F-43m AlSb (100) grown on I4/mcm SrS2 (001) was studied in r2SCAN+rVV10, where its W_sep equals 2.01 J/m², its shortest interatomic distance across the interface equals 2.19 Å and its interface dipole (ID) equals -0.778 eV.
Fm-3m Pd (110) grown on Fd-3m Mg2GeO4 (110) was studied in r2SCAN+rVV10 (remark: this method failed a lab check: work of separation), where its W_sep equals 1.79 J/m².
1L MoSi2N4 supported on ZrC (100) was studied in r2SCAN+rVV10, where its unrelaxed separation energy per unit area equals 0.400 J/m², its interlayer distance equals 3.33 Å, its WF of the contact equals 4.00 eV and its E_vac(with sheet) − E_vac(without sheet) equals -0.351 eV.
P-4m2 CdZnTe2 (100) [zincblende (110)] grown on Fd-3m C (110) was studied in r2SCAN+rVV10, where its shortest interatomic distance across the interface equals 2.02 Å.
Within r2SCAN+rVV10, P63/m PrBr3(10-11) on P31c Si3N4(10-10) is found to have a W_sep of 0.823 J/m², a shortest interatomic distance across the interface of 2.26 Å and an interface dipole (ID) of 0.0646 eV.
Within r2SCAN+rVV10 with HSE06 band edges, Fm-3m NaCl (100)/Pa-3 SrN2O6 (100) is found to have a valence band offset (NaCl relative to SrN2O6) of 2.24 eV and a conduction band offset (NaCl relative to SrN2O6) of 3.14 eV.
Within r²SCAN, the HfSiO4/Sc interface (remark: a learned potential made the glass) is found to have a separated-electrode WF of 2.99 eV and an unrelaxed interfacial separation energy per unit area of 3.91 J/m².
P6/mmm YSi2(10-10) on Cmcm Sr3Sn2O7(100) was studied in r2SCAN+rVV10 (remark: this method failed a lab check: work of separation), where its W_sep equals 0.806 J/m².
Within r2SCAN+rVV10, Fm-3m Yb(111) on P63/mmc BN(0001) (remark: this method failed a lab check: work of separation) is found to have a W_sep of 0.277 J/m².
the Cd0.9375Zn0.0625Te–InSb heterointerface grown on InSb(110) was studied in HSE06 + spin-orbit coupling (remark: this method failed a lab check: barrier for electrons), where its conduction band offset (InSb relative to Cd0.9375Zn0.0625Te) equals -0.479 eV.
Within r2SCAN+rVV10 with HSE06 band edges, a P21/m HfTe3 (001)/P63mc CdSe (11-20) stack (remark: this method failed a lab check: a barrier's change between two metals on one substrate) is found to have a Schottky barrier height for electrons of 0.462 eV and a Schottky barrier height for holes of 0.995 eV.
Within r2SCAN+rVV10, Fm-3m Au(111) on P-4m2 Si3Ge(210) [diamond structure (310)], fit 2 is found to have a shortest interatomic distance across the interface of 2.38 Å and an interface dipole (ID) of 0.446 eV.
Within r2SCAN+rVV10 with HSE06 band edges, Fm-3m Ag(111) on I41/amd TbPO4(110) (remark: this method failed a lab check: a barrier's change between two metals on one substrate; 4f levels left out) is found to have a Schottky barrier height for electrons of 3.29 eV and a Schottky barrier height for holes of 4.62 eV.
Pm-3m Ti3AlN (100) grown on I41/amd YSi2 (001) was studied in r2SCAN+rVV10, where its W_sep equals 3.87 J/m², its shortest interatomic distance across the interface equals 2.56 Å and its contact potential difference Φ(Ti3AlN) − Φ(YSi2) equals -0.765 eV.
Within r2SCAN+rVV10 with HSE06 band edges, Sn(100) on Ta2O5(100) (B-type pentoxide structure) is found to have a Schottky barrier height for electrons of 0.543 eV.
Within a dielectric-dependent hybrid + spin-orbit coupling, the Sr0.5Ba0.5HfO3–Pb0.5Ba0.5HfO3 heterointerface grown on SrSnO3(001) is found to have a valence band offset (Sr0.5Ba0.5HfO3 relative to Pb0.5Ba0.5HfO3) of -0.855 eV, a theoretical band gap Eg of Sr0.5Ba0.5HfO3 of 5.99 eV and a theoretical band gap Eg of Pb0.5Ba0.5HfO3 of 3.98 eV.